Relaxed structures from a DFT study of the reaction O-H* + In(NMe2)3 → O-In(NMe2)2* + HNMe2 (first ligand exchange) on amorphous InGaZnO4 with 6.9 OH per nm²

They can include metastable forms, forms that only their symmetry keeps from distorting, and reference structures, such as a clean host or a free molecule. Many lattices were held, and may come from another functional. Learned potentials proposed many of the starting structures, and made any amorphous part.

A slab (6 C, 12 Ga, 32 H, 13 In, 3 N, 55 O and 12 Zn atoms), relaxed in r2SCAN+rVV10 with the first 49 atoms held:
133
Lattice="10.829 0 0 0.3179 10.7511 0 0 0 30" pbc="T T F"
H 6.159 1.301 6.038
H 9.985 6.903 6
O 6.706 1.677 6.732
H 1.831 8.44 6.737
O 10.09 6.826 6.95
O 8.868 9.608 7.05
H 6.772 5.285 7.134
O 2.513 8.651 7.381
H 3.297 10.146 7.561
Zn 3.717 7.121 7.902
Zn 6.086 3.032 8.03
O 6.423 4.947 7.963
O 2.601 5.678 8.016
In 7.698 0.346 8.124
Zn 0.766 6.134 8.088
Ga 9.493 8.29 8.071
O 3.888 10.652 8.162
O 5.386 7.717 8.442
O 4.489 2.702 9.114
O 0.259 7.92 9.051
O 1.716 3.176 9.243
Zn 1.709 9.127 9.236
Ga 4.83 9.322 9.173
O 7.258 2.042 9.269
In 2.622 1.39 9.402
H 9.552 5.044 9.396
O 10.501 5.272 9.447
O 6.345 10.305 9.376
O 8.415 7.617 9.45
In 3.377 4.463 9.578
In 6.727 6.307 9.645
O 9.246 10.389 9.787
O 0.994 0.127 9.881
O 3.435 8.629 10.243
In 5.629 1.426 10.6
O 8.09 4.944 10.619
O 4.987 5.459 10.582
Ga 10.218 0.599 10.681
O 9.913 2.411 10.734
Zn 8.079 2.971 10.749
In 10.23 7.105 10.838
In 7.68 9.351 10.783
In 0.573 3.853 10.89
O 3.678 0.929 11.12
O 2.184 5.177 11.183
Zn 4.381 7.154 11.381
O 6.287 7.765 11.385
O 6.467 2.804 11.964
Zn 2.419 8.977 11.968
O 0.576 8.493 11.885
O 6.612 0.084 11.985
O 1.521 2.357 12.126
O 10.369 5.498 12.217
Zn 5.674 4.575 12.294
O 8.782 8.322 12.441
O 9.964 0.36 12.536
Ga 8.659 4.889 12.514
Ga 2.909 1.203 12.859
O 3.351 7.324 12.935
Ga 7.135 7.541 13.073
Ga 10.292 9.349 13.081
O 7.163 5.716 13.239
In 2.327 5.417 13.257
O 3.058 10.102 13.324
O 8.856 3.256 13.408
In 10.75 2.228 13.503
In 6.672 1.348 13.571
O 4.22 4.503 13.59
O 4.506 1.553 13.847
Zn 4.164 8.668 14.122
O 6.072 8.492 14.263
O 1.68 1.367 14.456
O 1.046 4.078 14.529
Ga 4.684 3.149 14.736
O 1.318 6.651 14.751
O 10.896 9.657 14.811
O 6.562 2.996 14.975
O 7.55 0.102 15.054
H 1.884 7.326 15.187
Zn 1.968 10.336 15.165
Ga 8.393 3.326 15.39
O 8.545 7.975 15.414
O 9.21 5.01 15.547
H 5.549 5.684 15.536
Ga 7.196 9.229 15.542
O 9.886 2.131 15.566
H 3.895 6.291 15.636
Zn 9.368 0.319 15.734
Ga 0.312 5.36 15.728
O 2.932 8.705 15.724
In 1.631 2.565 16.125
C 4.816 6.139 16.212
Zn 10.519 8.459 16.247
O 3.695 3.121 16.305
Ga 8.721 6.505 16.477
H 5.192 7.129 16.505
H 3.288 8.718 16.618
H 3.923 4.027 16.823
O 10.512 6.73 16.991
O 1.536 0.662 17.051
H 6.353 1.764 17.095
O 1.087 4.32 17.173
O 6.605 9.012 17.282
N 4.544 5.286 17.372
O 10.086 10.043 17.381
H 0.738 0.42 17.544
N 7.825 3.242 17.459
H 7.92 1.122 17.624
H 6.041 9.705 17.637
C 7.197 1.936 17.764
H 2.727 6.253 17.822
O 7.491 6.465 17.857
H 7.02 7.335 17.851
H 0.699 4.431 18.045
H 9.373 9.886 18.009
H 9.758 2.643 18.08
H 9.423 4.383 18.257
In 6.352 4.666 18.262
C 3.676 5.997 18.312
C 8.993 3.381 18.35
H 4.133 6.931 18.68
H 6.864 1.891 18.812
H 3.452 5.371 19.179
H 8.713 3.224 19.4
H 4.452 3.284 20.164
N 6.179 4.479 20.303
H 7.949 5.514 20.757
C 5.263 3.514 20.864
H 5.746 2.553 21.131
C 7.264 4.787 21.204
H 7.857 3.9 21.5
H 4.801 3.899 21.789
H 6.879 5.231 22.137

A slab (6 C, 12 Ga, 32 H, 13 In, 3 N, 55 O and 12 Zn atoms), relaxed in r2SCAN+rVV10 with the first 49 atoms held:
133
Lattice="10.829 0 0 0.3179 10.7511 0 0 0 30" pbc="T T F"
H 6.159 1.301 6.038
H 9.985 6.903 6
O 6.706 1.677 6.732
H 1.831 8.44 6.737
O 10.09 6.826 6.95
O 8.868 9.608 7.05
H 6.772 5.285 7.134
O 2.513 8.651 7.381
H 3.297 10.146 7.561
Zn 3.717 7.121 7.902
Zn 6.086 3.032 8.03
O 6.423 4.947 7.963
O 2.601 5.678 8.016
In 7.698 0.346 8.124
Zn 0.766 6.134 8.088
Ga 9.493 8.29 8.071
O 3.888 10.652 8.162
O 5.386 7.717 8.442
O 4.489 2.702 9.114
O 0.259 7.92 9.051
O 1.716 3.176 9.243
Zn 1.709 9.127 9.236
Ga 4.83 9.322 9.173
O 7.258 2.042 9.269
In 2.622 1.39 9.402
H 9.552 5.044 9.396
O 10.501 5.272 9.447
O 6.345 10.305 9.376
O 8.415 7.617 9.45
In 3.377 4.463 9.578
In 6.727 6.307 9.645
O 9.246 10.389 9.787
O 0.994 0.127 9.881
O 3.435 8.629 10.243
In 5.629 1.426 10.6
O 8.09 4.944 10.619
O 4.987 5.459 10.582
Ga 10.218 0.599 10.681
O 9.913 2.411 10.734
Zn 8.079 2.971 10.749
In 10.23 7.105 10.838
In 7.68 9.351 10.783
In 0.573 3.853 10.89
O 3.678 0.929 11.12
O 2.184 5.177 11.183
Zn 4.381 7.154 11.381
O 6.287 7.765 11.385
O 6.467 2.804 11.964
Zn 2.419 8.977 11.968
O 0.577 8.493 11.884
O 6.609 0.08 11.985
O 1.52 2.367 12.136
O 10.374 5.506 12.217
Zn 5.665 4.565 12.308
O 8.781 8.324 12.442
O 9.973 0.364 12.539
Ga 8.662 4.897 12.506
Ga 2.907 1.21 12.859
O 3.352 7.325 12.939
Ga 7.136 7.539 13.067
Ga 10.294 9.353 13.076
O 7.167 5.717 13.244
In 2.333 5.408 13.26
O 3.049 10.109 13.319
O 8.872 3.271 13.392
In 10.762 2.237 13.534
In 6.651 1.342 13.573
O 4.222 4.499 13.605
O 4.502 1.558 13.842
Zn 4.162 8.689 14.108
O 6.068 8.481 14.26
O 1.684 1.372 14.465
O 1.068 4.068 14.546
Ga 4.67 3.141 14.777
O 1.354 6.626 14.796
O 10.892 9.643 14.813
O 6.568 2.998 14.958
O 7.524 0.09 15.065
H 1.902 7.321 15.219
Zn 1.957 10.343 15.168
Ga 8.386 3.317 15.357
O 8.537 7.964 15.428
H 5.612 5.71 15.484
H 3.986 6.399 15.503
Ga 7.185 9.216 15.543
O 9.836 2.109 15.553
O 9.222 4.988 15.57
Zn 9.351 0.3 15.73
O 2.949 8.725 15.734
Ga 0.332 5.329 15.757
In 1.802 2.574 16.137
C 4.879 6.229 16.109
Zn 10.525 8.445 16.248
O 3.78 3.153 16.362
H 5.286 7.192 16.418
Ga 8.73 6.49 16.477
H 3.329 8.814 16.614
H 4.046 4.522 16.955
O 10.513 6.719 17.004
O 1.575 0.662 17.053
H 6.319 1.762 17.094
O 1.108 4.295 17.203
N 4.53 5.431 17.299
O 6.535 8.974 17.266
O 10.09 10.031 17.379
H 0.762 0.455 17.536
N 7.791 3.238 17.461
H 7.896 1.122 17.606
H 2.747 6.496 17.678
H 6.097 9.734 17.662
C 7.168 1.928 17.759
O 7.468 6.441 17.845
H 7.015 7.321 17.852
H 9.397 9.879 18.029
H 9.73 2.654 18.057
H 0.669 4.354 18.055
In 6.329 4.654 18.222
C 3.654 6.186 18.208
C 8.962 3.381 18.349
H 9.383 4.387 18.262
H 4.176 7.072 18.584
H 6.84 1.872 18.81
H 3.371 5.563 19.057
H 8.698 3.207 19.401
H 4.127 3.453 19.914
N 5.93 4.497 20.235
C 4.909 3.569 20.673
H 5.3 2.559 20.896
H 7.771 5.305 20.857
C 6.996 4.616 21.207
H 7.483 3.652 21.45
H 4.427 3.931 21.596
H 6.605 5.016 22.156

A slab (6 C, 12 Ga, 32 H, 13 In, 3 N, 55 O and 12 Zn atoms), relaxed in r2SCAN+rVV10 with the first 49 atoms held:
133
Lattice="10.829 0 0 0.3179 10.7511 0 0 0 30" pbc="T T F"
H 6.159 1.301 6.038
H 9.985 6.903 6
O 6.706 1.677 6.732
H 1.831 8.44 6.737
O 10.09 6.826 6.95
O 8.868 9.608 7.05
H 6.772 5.285 7.134
O 2.513 8.651 7.381
H 3.297 10.146 7.561
Zn 3.717 7.121 7.902
Zn 6.086 3.032 8.03
O 6.423 4.947 7.963
O 2.601 5.678 8.016
In 7.698 0.346 8.124
Zn 0.766 6.134 8.088
Ga 9.493 8.29 8.071
O 3.888 10.652 8.162
O 5.386 7.717 8.442
O 4.489 2.702 9.114
O 0.259 7.92 9.051
O 1.716 3.176 9.243
Zn 1.709 9.127 9.236
Ga 4.83 9.322 9.173
O 7.258 2.042 9.269
In 2.622 1.39 9.402
H 9.552 5.044 9.396
O 10.501 5.272 9.447
O 6.345 10.305 9.376
O 8.415 7.617 9.45
In 3.377 4.463 9.578
In 6.727 6.307 9.645
O 9.246 10.389 9.787
O 0.994 0.127 9.881
O 3.435 8.629 10.243
In 5.629 1.426 10.6
O 8.09 4.944 10.619
O 4.987 5.459 10.582
Ga 10.218 0.599 10.681
O 9.913 2.411 10.734
Zn 8.079 2.971 10.749
In 10.23 7.105 10.838
In 7.68 9.351 10.783
In 0.573 3.853 10.89
O 3.678 0.929 11.12
O 2.184 5.177 11.183
Zn 4.381 7.154 11.381
O 6.287 7.765 11.385
O 6.467 2.804 11.964
Zn 2.419 8.977 11.968
O 0.579 8.477 11.893
O 6.613 0.082 11.973
O 1.522 2.379 12.163
O 10.382 5.499 12.224
Zn 5.682 4.577 12.284
O 10.009 0.363 12.548
Ga 8.671 4.883 12.519
O 8.784 8.327 12.453
Ga 2.915 1.221 12.856
O 3.349 7.348 12.946
Ga 7.134 7.541 13.07
Ga 10.307 9.352 13.088
O 7.171 5.715 13.24
In 2.307 5.453 13.262
O 2.99 10.142 13.312
O 8.892 3.242 13.383
In 6.699 1.33 13.558
In 10.794 2.239 13.578
O 4.205 4.508 13.566
O 4.524 1.543 13.827
Zn 4.144 8.763 14.106
O 6.05 8.516 14.213
O 1.763 1.44 14.524
O 1.134 4.105 14.612
Ga 4.719 3.153 14.687
O 1.282 6.678 14.809
O 10.89 9.615 14.838
O 6.589 3.008 14.907
O 7.555 0.057 15.03
H 1.808 7.393 15.219
Zn 1.926 10.412 15.207
Ga 8.406 3.275 15.373
H 5.264 5.779 15.395
H 3.752 6.682 15.421
O 9.232 4.947 15.525
O 8.455 7.915 15.481
Ga 7.139 9.217 15.542
O 9.858 2.077 15.554
Zn 9.358 0.275 15.756
Ga 0.302 5.353 15.796
O 2.958 8.847 15.75
C 4.629 6.421 16.009
In 1.964 2.668 16.172
H 5.177 7.329 16.246
Zn 10.404 8.39 16.244
O 4.044 3.191 16.402
Ga 8.588 6.379 16.476
H 3.401 8.971 16.597
H 6.569 1.373 16.93
O 10.374 6.669 17.04
O 1.67 0.798 17.118
H 3.438 5.159 17.091
O 1.252 4.399 17.224
O 6.33 9.057 17.189
N 4.24 5.765 17.271
N 7.671 3.123 17.371
O 10.106 9.994 17.387
H 0.857 0.654 17.621
O 7.141 6.033 17.581
H 6.106 9.894 17.606
H 8.147 1.077 17.696
C 7.269 1.737 17.684
In 5.688 4.1 17.663
H 6.706 6.888 17.738
H 0.87 4.452 18.106
H 2.947 7.242 18.079
H 9.444 9.874 18.075
H 9.555 2.846 18.261
H 9.002 4.534 18.258
C 3.865 6.701 18.341
C 8.678 3.501 18.376
H 4.668 7.425 18.496
H 6.809 1.677 18.683
H 3.598 2.268 18.904
H 3.705 6.133 19.259
H 8.296 3.381 19.398
N 5.025 3.66 19.586
C 4.198 2.493 19.792
H 4.776 1.577 20.034
H 3.504 2.648 20.636
H 6.48 4.813 20.573
C 5.847 3.935 20.74
H 6.51 3.094 21.026
H 5.221 4.146 21.625

A slab (6 C, 12 Ga, 32 H, 13 In, 3 N, 55 O and 12 Zn atoms), relaxed in r2SCAN+rVV10 with the first 49 atoms held:
133
Lattice="10.829 0 0 0.3179 10.7511 0 0 0 30" pbc="T T F"
H 6.159 1.301 6.038
H 9.985 6.903 6
O 6.706 1.677 6.732
H 1.831 8.44 6.737
O 10.09 6.826 6.95
O 8.868 9.608 7.05
H 6.772 5.285 7.134
O 2.513 8.651 7.381
H 3.297 10.146 7.561
Zn 3.717 7.121 7.902
Zn 6.086 3.032 8.03
O 6.423 4.947 7.963
O 2.601 5.678 8.016
In 7.698 0.346 8.124
Zn 0.766 6.134 8.088
Ga 9.493 8.29 8.071
O 3.888 10.652 8.162
O 5.386 7.717 8.442
O 4.489 2.702 9.114
O 0.259 7.92 9.051
O 1.716 3.176 9.243
Zn 1.709 9.127 9.236
Ga 4.83 9.322 9.173
O 7.258 2.042 9.269
In 2.622 1.39 9.402
H 9.552 5.044 9.396
O 10.501 5.272 9.447
O 6.345 10.305 9.376
O 8.415 7.617 9.45
In 3.377 4.463 9.578
In 6.727 6.307 9.645
O 9.246 10.389 9.787
O 0.994 0.127 9.881
O 3.435 8.629 10.243
In 5.629 1.426 10.6
O 8.09 4.944 10.619
O 4.987 5.459 10.582
Ga 10.218 0.599 10.681
O 9.913 2.411 10.734
Zn 8.079 2.971 10.749
In 10.23 7.105 10.838
In 7.68 9.351 10.783
In 0.573 3.853 10.89
O 3.678 0.929 11.12
O 2.184 5.177 11.183
Zn 4.381 7.154 11.381
O 6.287 7.765 11.385
O 6.467 2.804 11.964
Zn 2.419 8.977 11.968
O 0.56 8.515 11.878
O 6.561 0.054 12.012
O 1.519 2.346 12.122
O 10.406 5.553 12.218
Zn 5.662 4.547 12.289
Ga 8.687 4.976 12.438
O 9.961 0.352 12.537
O 8.759 8.322 12.487
Ga 2.881 1.204 12.873
O 3.293 7.324 12.896
Ga 7.108 7.523 13.043
Ga 10.293 9.349 13.101
O 8.918 3.304 13.192
O 7.191 5.706 13.241
In 2.327 5.403 13.286
O 3.065 10.103 13.332
In 10.761 2.195 13.522
In 6.456 1.246 13.642
O 4.305 4.661 13.667
O 4.399 1.716 13.912
Zn 4.085 8.6 14.147
O 6.004 8.346 14.253
O 1.62 1.322 14.473
O 1.003 4.034 14.492
Ga 4.708 3.318 14.867
O 1.39 6.503 14.884
O 10.778 9.586 14.87
O 6.577 2.919 15.014
Ga 8.358 3.343 14.984
O 7.286 0.008 15.203
Zn 1.876 10.297 15.215
H 1.858 7.253 15.301
O 9.615 2.048 15.447
H 6.114 6.141 15.454
O 9.105 4.899 15.581
Ga 6.959 9.115 15.632
O 2.903 8.671 15.745
Zn 9.162 0.243 15.771
Ga 0.211 5.249 15.764
O 8.368 8.02 15.957
In 1.896 2.581 16.092
O 6.462 5.956 16.338
O 3.729 3.448 16.384
Zn 10.336 8.385 16.354
Ga 8.451 6.286 16.637
H 3.391 8.842 16.559
O 10.392 6.601 16.948
O 1.69 0.644 17.024
O 5.698 8.796 17.011
H 10.58 3.381 17.183
O 0.582 3.883 17.183
H 2.713 6.782 17.292
H 4.053 4.84 17.369
O 10.13 10.09 17.408
H 0.896 0.47 17.549
H 5.48 9.494 17.641
H 7.189 4.057 18.036
N 4.051 5.447 18.229
H 1.923 5.506 18.241
C 2.772 6.195 18.21
In 5.799 6.865 18.174
H 9.547 10.046 18.17
N 7.858 6.008 18.512
H 8.811 4.126 18.773
C 7.802 4.563 18.79
H 2.713 6.875 19.063
H 4.942 3.809 19.21
H 6.958 9.475 19.206
H 3.174 3.854 19.308
C 4.081 4.468 19.335
H 8.801 7.732 19.274
H 9.698 6.233 19.531
C 8.694 6.672 19.516
H 7.376 4.366 19.783
N 5.411 8.156 19.79
C 6.396 9.174 20.099
H 4.142 4.972 20.301
H 8.247 6.588 20.515
H 5.909 10.078 20.502
H 3.963 7.016 20.811
H 7.139 8.855 20.854
C 4.77 7.724 21.011
H 4.316 8.585 21.53
H 5.461 7.251 21.736

A slab (6 C, 12 Ga, 32 H, 13 In, 3 N, 55 O and 12 Zn atoms), relaxed in r2SCAN+rVV10 with the first 49 atoms held:
133
Lattice="10.829 0 0 0.3179 10.7511 0 0 0 30" pbc="T T F"
H 6.159 1.301 6.038
H 9.985 6.903 6
O 6.706 1.677 6.732
H 1.831 8.44 6.737
O 10.09 6.826 6.95
O 8.868 9.608 7.05
H 6.772 5.285 7.134
O 2.513 8.651 7.381
H 3.297 10.146 7.561
Zn 3.717 7.121 7.902
Zn 6.086 3.032 8.03
O 6.423 4.947 7.963
O 2.601 5.678 8.016
In 7.698 0.346 8.124
Zn 0.766 6.134 8.088
Ga 9.493 8.29 8.071
O 3.888 10.652 8.162
O 5.386 7.717 8.442
O 4.489 2.702 9.114
O 0.259 7.92 9.051
O 1.716 3.176 9.243
Zn 1.709 9.127 9.236
Ga 4.83 9.322 9.173
O 7.258 2.042 9.269
In 2.622 1.39 9.402
H 9.552 5.044 9.396
O 10.501 5.272 9.447
O 6.345 10.305 9.376
O 8.415 7.617 9.45
In 3.377 4.463 9.578
In 6.727 6.307 9.645
O 9.246 10.389 9.787
O 0.994 0.127 9.881
O 3.435 8.629 10.243
In 5.629 1.426 10.6
O 8.09 4.944 10.619
O 4.987 5.459 10.582
Ga 10.218 0.599 10.681
O 9.913 2.411 10.734
Zn 8.079 2.971 10.749
In 10.23 7.105 10.838
In 7.68 9.351 10.783
In 0.573 3.853 10.89
O 3.678 0.929 11.12
O 2.184 5.177 11.183
Zn 4.381 7.154 11.381
O 6.287 7.765 11.385
O 6.467 2.804 11.964
Zn 2.419 8.977 11.968
O 0.562 8.511 11.882
O 6.569 0.065 11.98
O 1.548 2.369 12.141
O 10.395 5.526 12.214
Zn 5.65 4.57 12.312
Ga 8.673 4.956 12.448
O 9.963 0.344 12.531
O 8.77 8.314 12.474
Ga 2.903 1.18 12.885
O 3.308 7.302 12.903
Ga 7.118 7.525 13.052
Ga 10.299 9.339 13.122
O 8.896 3.287 13.245
O 7.172 5.701 13.229
In 2.287 5.414 13.289
O 3.087 10.086 13.33
In 10.76 2.173 13.47
In 6.572 1.299 13.584
O 4.263 4.615 13.705
O 4.466 1.646 13.895
O 6.035 8.408 14.245
Zn 4.101 8.574 14.171
O 1.638 1.298 14.474
O 0.942 4.057 14.552
Ga 4.726 3.231 14.81
O 1.275 6.595 14.776
O 10.847 9.609 14.867
O 7.546 0.054 14.964
O 6.599 2.927 15.059
Ga 8.405 3.363 15.068
H 1.819 7.301 15.198
Zn 1.953 10.259 15.257
O 9.77 2.122 15.491
Ga 7.122 9.233 15.502
H 6.061 6.48 15.623
O 9.061 4.944 15.674
O 8.444 8.018 15.748
O 2.951 8.643 15.742
Zn 9.307 0.299 15.769
Ga 0.173 5.358 15.774
In 1.463 2.525 16.121
O 3.602 3.134 16.313
Zn 10.348 8.416 16.335
O 6.403 6.26 16.5
H 3.324 8.354 16.642
H 3.708 5.875 16.693
Ga 8.386 6.384 16.689
H 3.663 3.901 16.898
O 10.366 6.662 16.984
H 5.279 9.803 16.986
O 1.454 0.641 17.058
O 6.15 9.393 17.074
O 0.893 4.212 17.216
H 2.171 6.362 17.438
O 10.059 10.093 17.423
H 0.672 0.368 17.565
C 3.244 6.224 17.624
H 0.387 4.233 18.034
N 3.845 7.481 18.027
H 9.38 10.034 18.103
H 6.791 4.497 18.227
In 5.959 7.562 18.324
H 3.318 5.427 18.391
N 7.857 6.288 18.597
H 2.057 8.265 18.827
H 8.43 4.25 18.872
C 7.534 4.889 18.927
C 3.092 8.057 19.14
H 9.102 7.833 19.314
H 6.27 10.6 19.253
H 9.775 6.206 19.488
C 8.852 6.797 19.545
H 3.543 9 19.458
H 7.14 4.804 19.948
H 3.04 7.393 20.019
N 6.371 8.669 20.069
C 6.088 10.077 20.195
H 5.048 10.301 20.51
H 8.465 6.767 20.569
H 6.739 10.537 20.961
H 6.284 6.905 21.217
C 6.109 7.984 21.313
H 5.069 8.112 21.677
H 6.767 8.348 22.122

A slab (6 C, 12 Ga, 32 H, 13 In, 3 N, 55 O and 12 Zn atoms), relaxed in r2SCAN+rVV10 with the first 49 atoms held:
133
Lattice="10.829 0 0 0.3179 10.7511 0 0 0 30" pbc="T T F"
H 6.159 1.301 6.038
H 9.985 6.903 6
O 6.706 1.677 6.732
H 1.831 8.44 6.737
O 10.09 6.826 6.95
O 8.868 9.608 7.05
H 6.772 5.285 7.134
O 2.513 8.651 7.381
H 3.297 10.146 7.561
Zn 3.717 7.121 7.902
Zn 6.086 3.032 8.03
O 6.423 4.947 7.963
O 2.601 5.678 8.016
In 7.698 0.346 8.124
Zn 0.766 6.134 8.088
Ga 9.493 8.29 8.071
O 3.888 10.652 8.162
O 5.386 7.717 8.442
O 4.489 2.702 9.114
O 0.259 7.92 9.051
O 1.716 3.176 9.243
Zn 1.709 9.127 9.236
Ga 4.83 9.322 9.173
O 7.258 2.042 9.269
In 2.622 1.39 9.402
H 9.552 5.044 9.396
O 10.501 5.272 9.447
O 6.345 10.305 9.376
O 8.415 7.617 9.45
In 3.377 4.463 9.578
In 6.727 6.307 9.645
O 9.246 10.389 9.787
O 0.994 0.127 9.881
O 3.435 8.629 10.243
In 5.629 1.426 10.6
O 8.09 4.944 10.619
O 4.987 5.459 10.582
Ga 10.218 0.599 10.681
O 9.913 2.411 10.734
Zn 8.079 2.971 10.749
In 10.23 7.105 10.838
In 7.68 9.351 10.783
In 0.573 3.853 10.89
O 3.678 0.929 11.12
O 2.184 5.177 11.183
Zn 4.381 7.154 11.381
O 6.287 7.765 11.385
O 6.467 2.804 11.964
Zn 2.419 8.977 11.968
O 0.56 8.515 11.878
O 6.56 0.053 12.012
O 1.519 2.347 12.123
O 10.406 5.554 12.218
Zn 5.662 4.545 12.289
Ga 8.687 4.977 12.438
O 9.962 0.351 12.536
O 8.757 8.322 12.489
Ga 2.88 1.204 12.873
O 3.294 7.324 12.896
Ga 7.106 7.523 13.041
Ga 10.293 9.348 13.102
O 8.918 3.307 13.193
O 7.191 5.707 13.241
In 2.329 5.401 13.286
O 3.066 10.104 13.329
In 10.76 2.194 13.522
In 6.456 1.243 13.645
O 4.305 4.658 13.665
O 4.399 1.712 13.915
Zn 4.088 8.605 14.143
O 6.008 8.341 14.26
O 1.62 1.322 14.472
O 0.999 4.034 14.494
Ga 4.706 3.315 14.867
O 1.4 6.499 14.888
O 10.773 9.582 14.873
O 6.577 2.918 15.013
Ga 8.358 3.343 14.986
O 7.281 0.005 15.207
Zn 1.872 10.298 15.217
H 1.862 7.257 15.298
O 9.613 2.044 15.442
H 6.12 6.146 15.454
O 9.107 4.895 15.592
Ga 6.951 9.115 15.645
O 2.904 8.677 15.741
Zn 9.157 0.242 15.773
Ga 0.214 5.253 15.765
O 8.358 8.035 16.018
In 1.889 2.582 16.093
O 6.465 5.956 16.338
O 3.725 3.448 16.381
Zn 10.332 8.393 16.368
Ga 8.453 6.282 16.649
H 3.398 8.848 16.552
O 10.393 6.605 16.948
O 1.677 0.647 17.026
O 5.674 8.798 17.013
H 10.597 3.416 17.24
O 0.605 3.904 17.193
H 2.719 6.817 17.285
H 4.035 4.857 17.359
O 10.141 10.105 17.414
H 0.876 0.471 17.541
H 5.465 9.495 17.648
H 7.164 4.047 18.026
N 4.04 5.463 18.218
H 1.913 5.559 18.245
C 2.774 6.233 18.206
In 5.801 6.863 18.174
H 9.549 10.055 18.171
N 7.855 5.986 18.518
H 8.781 4.089 18.774
C 7.778 4.541 18.786
H 2.735 6.919 19.055
H 4.909 3.813 19.197
H 6.973 9.462 19.208
H 3.142 3.884 19.299
C 4.058 4.483 19.325
H 8.821 7.692 19.29
C 8.695 6.633 19.529
H 9.692 6.178 19.551
H 7.343 4.343 19.776
N 5.424 8.149 19.796
C 6.421 9.156 20.105
H 4.129 4.987 20.29
H 8.24 6.554 20.525
H 5.943 10.059 20.523
H 3.963 7.025 20.817
H 7.17 8.825 20.848
C 4.785 7.716 21.018
H 4.351 8.58 21.548
H 5.473 7.223 21.733

A slab (6 C, 12 Ga, 32 H, 13 In, 3 N, 55 O and 12 Zn atoms), relaxed in r2SCAN+rVV10 with the first 49 atoms held:
133
Lattice="10.829 0 0 0.3179 10.7511 0 0 0 30" pbc="T T F"
H 6.159 1.301 6.038
H 9.985 6.903 6
O 6.706 1.677 6.732
H 1.832 8.44 6.737
O 10.09 6.826 6.95
O 8.868 9.608 7.05
H 6.772 5.285 7.134
O 2.513 8.651 7.381
H 3.297 10.146 7.561
Zn 3.717 7.121 7.902
Zn 6.086 3.032 8.03
O 6.423 4.947 7.963
O 2.601 5.678 8.016
In 7.698 0.346 8.124
Zn 0.766 6.134 8.088
Ga 9.493 8.29 8.071
O 3.888 10.652 8.162
O 5.386 7.717 8.442
O 4.489 2.702 9.114
O 0.259 7.92 9.051
O 1.716 3.176 9.243
Zn 1.709 9.127 9.236
Ga 4.83 9.322 9.173
O 7.258 2.042 9.269
In 2.622 1.39 9.402
H 9.552 5.044 9.396
O 10.501 5.272 9.447
O 8.415 7.617 9.45
O 6.345 10.305 9.376
In 3.377 4.463 9.578
In 6.727 6.307 9.645
O 9.246 10.39 9.787
O 0.994 0.127 9.881
O 3.435 8.628 10.243
In 5.629 1.426 10.6
O 8.09 4.944 10.619
O 4.987 5.459 10.582
Ga 10.218 0.599 10.681
O 9.913 2.411 10.734
Zn 8.079 2.971 10.749
In 10.23 7.105 10.838
In 7.68 9.351 10.783
In 0.573 3.853 10.89
O 3.678 0.929 11.12
O 2.184 5.177 11.183
Zn 4.381 7.154 11.381
O 6.286 7.765 11.385
O 6.467 2.804 11.964
Zn 2.419 8.978 11.968
O 0.561 8.51 11.881
O 6.57 0.061 11.988
O 1.531 2.359 12.128
O 10.402 5.553 12.222
Zn 5.661 4.551 12.281
Ga 8.675 4.992 12.44
O 9.966 0.351 12.534
O 8.758 8.324 12.476
Ga 2.886 1.193 12.867
O 3.299 7.322 12.904
Ga 7.098 7.567 13.081
Ga 10.287 9.345 13.099
O 8.914 3.31 13.176
O 7.174 5.729 13.245
In 2.324 5.415 13.289
O 3.041 10.105 13.329
In 10.77 2.187 13.504
In 6.511 1.237 13.626
O 4.302 4.641 13.681
O 4.436 1.668 13.873
Zn 4.082 8.623 14.152
O 5.985 8.425 14.259
O 1.652 1.337 14.478
O 0.999 4.038 14.532
Ga 4.692 3.247 14.816
O 1.391 6.531 14.886
O 10.805 9.602 14.858
O 6.594 2.924 15.02
Ga 8.394 3.342 14.976
O 7.356 0.005 15.125
H 6.244 5.681 15.204
Zn 1.879 10.316 15.227
H 1.873 7.273 15.308
O 9.665 2.055 15.413
O 9.16 4.897 15.561
Zn 9.181 0.263 15.738
O 8.362 7.976 15.705
Ga 6.943 9.162 15.677
Ga 0.225 5.295 15.782
O 2.906 8.706 15.754
In 1.785 2.6 16.107
O 6.555 5.752 16.121
Zn 10.282 8.41 16.299
O 3.725 3.331 16.36
Ga 8.447 6.321 16.519
H 3.364 8.81 16.596
O 10.355 6.65 16.96
O 1.531 0.699 17.058
O 0.751 4.089 17.244
H 2.894 5.927 17.158
O 5.976 9.246 17.221
H 6.767 2.52 17.346
H 5.378 8.487 17.337
O 9.995 10.073 17.404
H 0.7 0.541 17.529
H 4.552 3.338 17.572
H 1.246 4.545 17.933
In 5.75 5.588 18.006
H 2.211 7.349 17.961
C 2.908 6.508 18.085
H 9.29 9.989 18.053
H 5.792 1.438 18.343
C 6.265 2.427 18.312
N 5.234 3.476 18.425
H 8.601 4.094 18.435
N 7.836 6.074 18.44
N 4.254 6.984 18.371
H 7.458 8.135 18.743
H 2.491 5.885 18.904
C 8.642 4.998 19.047
H 6.989 2.507 19.126
H 9.691 5.312 19.092
C 8.045 7.326 19.193
H 9.11 7.593 19.162
H 3.604 8.599 19.539
C 4.281 7.736 19.619
H 3.994 2.323 19.69
C 4.446 3.321 19.657
H 3.648 4.068 19.685
H 5.282 8.126 19.815
H 8.294 4.763 20.062
H 7.752 7.208 20.244
H 5.077 3.447 20.542
H 3.953 7.147 20.495
